r²SCAN gives Ca6Ag2Sn7 (space group C2/m) a shear elastic modulus of 25.9 GPa, a Young's modulus of elasticity of 65.5 GPa, a Poisson's ratio of 0.26, a ρ of 5.08 g cm⁻³, an incompressibility K of 46.3 GPa and a universal anisotropy of 0.14. r²SCAN predicts that monoclinic NiPtP (space group P2_1/m, no. 11) has a shear elastic modulus of 55.4 GPa, a Young's modulus of elasticity of 151 GPa, a Poisson's ratio of 0.36, a ρ of 12 g cm⁻³, an incompressibility K of 159 GPa and a universal anisotropy of 1.9. r²SCAN predicts that rhombohedral Ca3YRh8 (space group R3m, no. 160) has a shear elastic modulus of 57.4 GPa, a Young's modulus of elasticity of 152 GPa, a Poisson's ratio of 0.32, a ρ of 8.13 g cm⁻³, an incompressibility K of 144 GPa and a universal anisotropy of 0.20. r2SCAN+rVV10 predicts that monoclinic Y6PTe5 (space group C2/m, no. 12) has a shear elastic modulus of 34.2 GPa, a Young's modulus of elasticity of 87.5 GPa, a Poisson's ratio of 0.28, a ρ of 5.93 g cm⁻³, an incompressibility K of 65.7 GPa and a universal anisotropy of 1.4. r²SCAN gives tetragonal VPd2Cu (space group I4/mmm, no. 139) a shear elastic modulus of 78.7 GPa, a Young's modulus of elasticity of 205 GPa, a Poisson's ratio of 0.30, a ρ of 9.87 g cm⁻³, an incompressibility K of 173 GPa and a universal anisotropy of 0.98. r²SCAN predicts that tetragonal ScCu2 (space group I4/mmm, no. 139) has a shear elastic modulus of 46.1 GPa, a Young's modulus of elasticity of 122 GPa, a Poisson's ratio of 0.32, a ρ of 6.42 g cm⁻³, an incompressibility K of 112 GPa and a universal anisotropy of 1.5. r²SCAN gives orthorhombic ordered Cd0.75Zn0.25O (space group Pmn2_1, no. 31) a shear elastic modulus of 20.8 GPa, a Young's modulus of elasticity of 58.9 GPa, a Poisson's ratio of 0.42, a ρ of 6.45 g cm⁻³, an incompressibility K of 115 GPa and a universal anisotropy of 0.05. r²SCAN gives rhombohedral CuAu4Zn2Al (space group R-3m, no. 166) a shear elastic modulus of 23.9 GPa, a Young's modulus of elasticity of 67.9 GPa, a Poisson's ratio of 0.42, a ρ of 13.6 g cm⁻³, an incompressibility K of 141 GPa and a universal anisotropy of 12. r²SCAN predicts that monoclinic BaAu2As2 (space group P2_1/m, no. 11) has a shear elastic modulus of 23.3 GPa, a Young's modulus of elasticity of 63.4 GPa, a Poisson's ratio of 0.36, a ρ of 9.74 g cm⁻³, an incompressibility K of 75.3 GPa and a universal anisotropy of 1.0. r²SCAN predicts that tetragonal YRuRhGa2 (space group I-4m2, no. 119) has a shear elastic modulus of 35.4 GPa, a Young's modulus of elasticity of 97.1 GPa, a Poisson's ratio of 0.37, a ρ of 8.08 g cm⁻³, an incompressibility K of 128 GPa and a universal anisotropy of 1.7. r2SCAN+rVV10 gives Ba2ScAu3Sb4 (space group P-4m2) a shear elastic modulus of 20.5 GPa, a Young's modulus of elasticity of 55.5 GPa, a Poisson's ratio of 0.36, a ρ of 8.55 g cm⁻³, an incompressibility K of 64.5 GPa and a universal anisotropy of 0.26. r²SCAN predicts that orthorhombic SrAg4Ge2 (space group Cmmm, no. 65) has a shear elastic modulus of 29.7 GPa, a Young's modulus of elasticity of 78.6 GPa, a Poisson's ratio of 0.32, a ρ of 7.74 g cm⁻³, an incompressibility K of 72.7 GPa and a universal anisotropy of 0.76. r²SCAN gives tetragonal BaCuZnSi2 (space group I-4m2, no. 119) a shear elastic modulus of 50.9 GPa, a Young's modulus of elasticity of 124 GPa, a Poisson's ratio of 0.22, a ρ of 5.48 g cm⁻³, an incompressibility K of 74.6 GPa and a universal anisotropy of 0.40. r²SCAN gives cubic Eu3Ir4Ge4 (space group I-43m, no. 217) a shear elastic modulus of 51.5 GPa, a Young's modulus of elasticity of 137 GPa, a Poisson's ratio of 0.33, a ρ of 11.2 g cm⁻³, an incompressibility K of 132 GPa and a universal anisotropy of 0.01. r²SCAN predicts that hexagonal Ba3InCl3F6 (space group P6_3/m, no. 176) has a shear elastic modulus of 23.0 GPa, a Young's modulus of elasticity of 59.5 GPa, a Poisson's ratio of 0.29, a ρ of 4.69 g cm⁻³, an incompressibility K of 47.8 GPa and a universal anisotropy of 0.11. r²SCAN gives Ti2RuB2 (space group P4/mbm) a shear elastic modulus of 199 GPa, a Young's modulus of elasticity of 473 GPa, a Poisson's ratio of 0.19, a ρ of 6.67 g cm⁻³, an incompressibility K of 252 GPa and a universal anisotropy of 0.07.